First-principles data

cubic Al (space group Fm-3m), vacancy-mediated migration of potassium, substitutional on the Al site, paired with V_Al by optB86b-vdW on r2SCAN geometries (remark: the same calculation in r2SCAN missed its lab check on differences between solutes) → intrinsic diffusion activation energy (equilibrium vacancies) 0.58 eV, activation energy of diffusion at a fixed vacancy concentration 0.06 eV
cubic RuTi (space group Pm-3m), vacancy-mediated migration of tin, substitutional on the Ru site, paired with a Ru vacancy, chemical potentials limited by the elemental phases or spontaneous vacancy formation, competing compounds neglected by RPBE on r2SCAN geometries (remark: the same calculation in r2SCAN missed its lab check; a structure wasn't relaxed in its final electronic state; an upper bound; diffusion in real samples may be far faster) → activation energy of diffusion with equilibrium vacancies, Ru-rich 6.27 eV, activation energy of diffusion with equilibrium vacancies, Ti-rich 4.79 eV
Ti2AlC (space group P63/mmc), Sb migration by the vacancy mechanism, on Al's site, paired with a vacancy of Al by optB86b-vdW on r2SCAN geometries (remark: the same calculation in r2SCAN missed its lab check; diffusion in real samples may be far faster) → E_a for diffusion, equilibrium c_v, vs. bulk Al 3.63 eV
hexagonal MoC (space group P-6m2), vacancy-mediated migration of bismuth, substitutional on the Mo site, paired with a Mo vacancy, chemical potentials limited by the elemental phases or spontaneous vacancy formation, competing compounds neglected by RPBE on r2SCAN geometries (remark: the same calculation in r2SCAN missed its lab check; diffusion in real samples may be far faster) → activation energy of diffusion with equilibrium vacancies, Mo-rich 7.68 eV, activation energy of diffusion with equilibrium vacancies, C-rich 7.31 eV
tetragonal Nb4N3 (space group I4/mmm), vacancy-mediated migration of cadmium, substitutional on the Nb site, paired with a Nb vacancy, chemical potentials limited by the elemental phases or spontaneous vacancy formation, competing compounds neglected by PBEsol on r2SCAN geometries (remark: the same calculation in r2SCAN missed its lab check; diffusion in real samples may be far faster) → activation energy of diffusion with equilibrium vacancies, Nb-rich 5.46 eV, activation energy of diffusion with equilibrium vacancies, N-rich 3.42 eV
hexagonal Zr (space group P6_3/mmc), vacancy-mediated migration of niobium, substitutional on the Zr site, paired with V_Zr by RPBE on r2SCAN geometries (remark: the same calculation in r2SCAN missed its lab check on differences between solutes) → intrinsic diffusion activation energy (equilibrium vacancies) 2.65 eV, activation energy of diffusion at a fixed vacancy concentration 0.59 eV
hexagonal WC (space group P-6m2), vacancy-mediated migration of tantalum, substitutional on the W site, paired with a W vacancy, chemical potentials limited by the elemental phases or spontaneous vacancy formation, competing compounds neglected by RPBE on r2SCAN geometries (remark: the same calculation in r2SCAN missed its lab check; diffusion in real samples may be far faster) → activation energy of diffusion with equilibrium vacancies, W-rich 9.64 eV, activation energy of diffusion with equilibrium vacancies, C-rich 9.23 eV
tetragonal MoSi2 (space group I4/mmm), vacancy-mediated migration of palladium, substitutional on the Si site, paired with a Si vacancy, chemical potentials limited by the elemental phases or spontaneous vacancy formation, competing compounds neglected by r2SCAN (remark: this method missed its lab check; may not be converged with the cell's size; an upper bound; diffusion in real samples may be far faster) → activation energy of diffusion with equilibrium vacancies, Mo-rich 2.60 eV, activation energy of diffusion with equilibrium vacancies, Si-rich 3.30 eV
cubic RuSi (space group Pm-3m), vacancy-mediated migration of cadmium, substitutional on the Si site, paired with a Si vacancy, chemical potentials limited by the elemental phases or spontaneous vacancy formation, competing compounds neglected by r2SCAN (remark: this method missed its lab check; may not be converged with the cell's size; diffusion in real samples may be far faster) → activation energy of diffusion with equilibrium vacancies, Ru-rich 2.47 eV, activation energy of diffusion with equilibrium vacancies, Si-rich 2.74 eV
Ta2N (space group P-31m), Fe migration by the vacancy mechanism, on Ta's site, paired with a vacancy of Ta, rich limits set by the pure elements or spontaneous vacancies, ignoring other compounds by RPBE on r2SCAN geometries (remark: the same calculation in r2SCAN missed its lab check; diffusion in real samples may be far faster) → activation energy of diffusion with equilibrium vacancies, Ta-rich 4.97 eV, activation energy of diffusion with equilibrium vacancies, N-rich 3.80 eV
tetragonal Ti2CN (space group I4_1/amd), vacancy-mediated migration of tantalum, atomically ordered alloy, impurity substituting for titanium and paired with a vacant titanium site by PBEsol on r2SCAN geometries (remark: the same calculation in r2SCAN missed its lab check; diffusion in real samples may be far faster) → E_a for diffusion, equilibrium c_v, vs. bulk Ti 10.77 eV
cubic Mo3Al (space group Pm-3n), vacancy-mediated migration of cadmium, substitutional on the Mo site, paired with a Mo vacancy, chemical potentials limited by the elemental phases or spontaneous vacancy formation, competing compounds neglected by r2SCAN (remark: this method missed its lab check; an upper bound; diffusion in real samples may be far faster) → activation energy of diffusion with equilibrium vacancies, Mo-rich 5.79 eV, activation energy of diffusion with equilibrium vacancies, Al-rich 5.44 eV
VN (space group P-6m2), Ni migration by the vacancy mechanism, on N's site, paired with a vacancy of N, rich limits set by the pure elements or spontaneous vacancies, ignoring other compounds by r2SCAN (remark: this method missed its lab check; a lower path may be missing; diffusion in real samples may be far faster) → activation energy of diffusion with equilibrium vacancies, V-rich 3.63 eV, activation energy of diffusion with equilibrium vacancies, N-rich 6.34 eV
cubic OsAl (space group Pm-3m), vacancy-mediated migration of ruthenium, substitutional on the Al site, paired with an Al vacancy, chemical potentials limited by the elemental phases or spontaneous vacancy formation, competing compounds neglected by optB86b-vdW on r2SCAN geometries (remark: the same calculation in r2SCAN missed its lab check; an upper bound; diffusion in real samples may be far faster) → activation energy of diffusion with equilibrium vacancies, Os-rich 5.66 eV, activation energy of diffusion with equilibrium vacancies, Al-rich 6.40 eV
orthorhombic MoN (space group Pnma), vacancy-mediated migration of osmium, on the Mo site, paired with a V_Mo, axes b < c < a, rich limits from the pure elements or spontaneous vacancy formation, competing phases ignored by RPBE on r2SCAN geometries (remark: the same calculation in r2SCAN missed its lab check; the perfect host can distort, which makes this less sure; diffusion in real samples may be far faster) → activation energy of diffusion with equilibrium vacancies, Mo-rich 3.05 eV, activation energy of diffusion with equilibrium vacancies, N-rich 2.62 eV
cubic Mo3Si (space group Pm-3n), vacancy-mediated migration of aluminum, substitutional on the Mo site, paired with a Mo vacancy, chemical potentials limited by the elemental phases or spontaneous vacancy formation, competing compounds neglected by optB86b-vdW on r2SCAN geometries (remark: the same calculation in r2SCAN missed its lab check; an upper bound; diffusion in real samples may be far faster) → activation energy of diffusion with equilibrium vacancies, Mo-rich 4.13 eV, activation energy of diffusion with equilibrium vacancies, Si-rich 3.72 eV
hexagonal Ru (space group P6_3/mmc), vacancy-mediated migration of potassium, substitutional on the Ru site, paired with V_Ru by RPBE on r2SCAN geometries (remark: the same calculation in r2SCAN missed its lab check on differences between solutes) → intrinsic diffusion activation energy (equilibrium vacancies) 3.62 eV, activation energy of diffusion at a fixed vacancy concentration 0.97 eV
cubic Cu (space group Fm-3m), vacancy-mediated migration of antimony, substitutional on the Cu site, paired with V_Cu by RPBE on r2SCAN geometries (remark: the same calculation in r2SCAN missed its lab check on differences between solutes) → intrinsic diffusion activation energy (equilibrium vacancies) 1.36 eV, activation energy of diffusion at a fixed vacancy concentration 0.39 eV
trigonal Nb2N (space group P-31m), vacancy-mediated migration of titanium, substitutional on the Nb site, paired with a Nb vacancy, chemical potentials limited by the elemental phases or spontaneous vacancy formation, competing compounds neglected by PBEsol on r2SCAN geometries (remark: the same calculation in r2SCAN missed its lab check; diffusion in real samples may be far faster) → activation energy of diffusion with equilibrium vacancies, Nb-rich 6.37 eV, activation energy of diffusion with equilibrium vacancies, N-rich 4.76 eV
hexagonal TaN (space group P-6m2), vacancy-mediated migration of germanium, substitutional on the N site, paired with a N vacancy, chemical potentials limited by the elemental phases or spontaneous vacancy formation, competing compounds neglected by PBEsol on r2SCAN geometries (remark: the same calculation in r2SCAN missed its lab check; may not be converged with the cell's size; diffusion in real samples may be far faster) → activation energy of diffusion with equilibrium vacancies, Ta-rich 6.16 eV, activation energy of diffusion with equilibrium vacancies, N-rich 8.83 eV
tetragonal TiTaN2 (space group I4_1/amd), vacancy-mediated migration of silicon, atomically ordered alloy, impurity substituting for nitrogen and paired with a vacant nitrogen site by r2SCAN (remark: this method missed its lab check; diffusion in real samples may be far faster) → activation energy of diffusion with equilibrium vacancies, referenced to N2 4.15 eV
cubic NbC (space group Fm-3m), vacancy-mediated migration of silver, substitutional on the C site, paired with a C vacancy, chemical potentials limited by the elemental phases or spontaneous vacancy formation, competing compounds neglected by optB86b-vdW on r2SCAN geometries (remark: the same calculation in r2SCAN missed its lab check; diffusion in real samples may be far faster) → activation energy of diffusion with equilibrium vacancies, Nb-rich 3.09 eV, activation energy of diffusion with equilibrium vacancies, C-rich 3.22 eV
W2C (space group P-31m), Os migration by the vacancy mechanism, on W's site, paired with a vacancy of W, rich limits set by the pure elements or spontaneous vacancies, ignoring other compounds by optB86b-vdW on r2SCAN geometries (remark: the same calculation in r2SCAN missed its lab check; diffusion in real samples may be far faster) → activation energy of diffusion with equilibrium vacancies, W-rich 4.13 eV, activation energy of diffusion with equilibrium vacancies, C-rich 4.05 eV